| compound | space group | functional | average electron effective mass [m_0] |
|---|---|---|---|
| adamite (Zn2(AsO4)(OH)) | - | DFT (r2SCAN) | 0.37 |
| Sr2YFe2AlO7 | Ima2 | r²SCAN+U | 0.71 |
| BaSc4Si5O17 | P21/m | DFT (r2SCAN) | 5.30 |
| CuBeP | P4/nmm | DFT (r2SCAN) | 0.43 |
| perovskite lanthanum lutetium oxide | - | DFT (r2SCAN) | 3.00 |
| TaAsO4 | P-1 | DFT (r2SCAN) | 1.80 |
| Rb3Dy2TmTe6 | C2/m | r²SCAN+rVV10 | 0.48 |
| KNaSeO3 | P-3m1 | DFT (r2SCAN) | 1.20 |